Calculated properties

- gaseous InBr3(C2H4), name: tribromo(ethylene)indium: G0W0@ωB97X-D3(BJ)//ωB97X-D3(BJ) BE of occupied level 1 (levels counted from the highest, degeneracies grouped) 10.6 eV
- gaseous MnCp(CO)(NH3), name: ammine(carbonyl)(cyclopentadienyl)manganese: G0W0@ωB97X-D3(BJ)//ωB97X-D3(BJ) (remark: not checked against measurements; a ground state's spin is unsure) BE of occupied level 1 (levels counted from the highest, degeneracies grouped) 5.8 eV, BE of occupied level 2 (levels counted from the highest, degeneracies grouped) 6.0 eV, BE of occupied level 3 (levels counted from the highest, degeneracies grouped) 6.5 eV, BE of occupied level 4 (levels counted from the highest, degeneracies grouped) 7.3 eV, BE of occupied level 5 (levels counted from the highest, degeneracies grouped) 7.6 eV, BE of occupied level 6 (levels counted from the highest, degeneracies grouped) 8.6 eV
- gaseous TiBr3, name: titanium tribromide: G0W0@ωB97X-D3(BJ)//ωB97X-D3(BJ) (remark: not checked against measurements) BE of occupied level 1 (levels counted from the highest, degeneracies grouped) 9.5 eV, BE of occupied level 2 (levels counted from the highest, degeneracies grouped) 10.8 eV, BE of occupied level 3 (levels counted from the highest, degeneracies grouped) 11.5 eV, BE of occupied level 4 (levels counted from the highest, degeneracies grouped) 11.6 eV, BE of occupied level 5 (levels counted from the highest, degeneracies grouped) 12.3 eV, BE of occupied level 6 (levels counted from the highest, degeneracies grouped) 12.9 eV
- gaseous CoClBr2, name: dibromochlorocobalt: G0W0@ωB97X-D3(BJ)//ωB97X-D3(BJ) (remark: not checked against measurements) BE of occupied level 1 (levels counted from the highest, degeneracies grouped) 10.6 eV, BE of occupied level 2 (levels counted from the highest, degeneracies grouped) 11.0 eV, BE of occupied level 3 (levels counted from the highest, degeneracies grouped) 11.0 eV, BE of occupied level 4 (levels counted from the highest, degeneracies grouped) 11.3 eV, BE of occupied level 5 (levels counted from the highest, degeneracies grouped) 11.4 eV, BE of occupied level 6 (levels counted from the highest, degeneracies grouped) 11.4 eV
- gaseous SiFCl3, name: trichlorofluorosilane: G0W0@ωB97X-D3(BJ)//ωB97X-D3(BJ) BE of occupied level 1 (levels counted from the highest, degeneracies grouped) 12.4 eV, BE of occupied level 2 (levels counted from the highest, degeneracies grouped) 12.7 eV, BE of occupied level 3 (levels counted from the highest, degeneracies grouped) 13.4 eV, BE of occupied level 4 (levels counted from the highest, degeneracies grouped) 13.7 eV, BE of occupied level 5 (levels counted from the highest, degeneracies grouped) 14.9 eV, BE of occupied level 6 (levels counted from the highest, degeneracies grouped) 17.0 eV
- gaseous MoBr2(CO)3, name: dibromotricarbonylmolybdenum: G0W0@ωB97X-D3(BJ)//ωB97X-D3(BJ) (remark: not checked against measurements; a ground state's spin is unsure) BE of occupied level 1 (levels counted from the highest, degeneracies grouped) 8.6 eV, BE of occupied level 2 (levels counted from the highest, degeneracies grouped) 9.0 eV, BE of occupied level 3 (levels counted from the highest, degeneracies grouped) 10.5 eV, BE of occupied level 4 (levels counted from the highest, degeneracies grouped) 11.1 eV, BE of occupied level 5 (levels counted from the highest, degeneracies grouped) 11.2 eV, BE of occupied level 6 (levels counted from the highest, degeneracies grouped) 11.3 eV
- gaseous Hf(NMe2)3(OMe), name: tris(dimethylamido)(methoxo)hafnium: G0W0@ωB97X-D3(BJ)//ωB97X-D3(BJ) (remark: not checked against measurements) BE of occupied level 1 (levels counted from the highest, degeneracies grouped) 8.1 eV, BE of occupied level 2 (levels counted from the highest, degeneracies grouped) 10.2 eV, BE of occupied level 3 (levels counted from the highest, degeneracies grouped) 11.1 eV, BE of occupied level 4 (levels counted from the highest, degeneracies grouped) 12.8 eV, BE of occupied level 5 (levels counted from the highest, degeneracies grouped) 13.6 eV, BE of occupied level 6 (levels counted from the highest, degeneracies grouped) 14.8 eV
- gaseous MnCp(CO)(SMe2), name: carbonyl(cyclopentadienyl)(dimethyl sulfide)manganese: G0W0@ωB97X-D3(BJ)//ωB97X-D3(BJ) (remark: not checked against measurements) BE of occupied level 1 (levels counted from the highest, degeneracies grouped) 5.9 eV, BE of occupied level 2 (levels counted from the highest, degeneracies grouped) 6.2 eV, BE of occupied level 3 (levels counted from the highest, degeneracies grouped) 6.6 eV, BE of occupied level 4 (levels counted from the highest, degeneracies grouped) 7.5 eV, BE of occupied level 5 (levels counted from the highest, degeneracies grouped) 7.7 eV, BE of occupied level 6 (levels counted from the highest, degeneracies grouped) 8.8 eV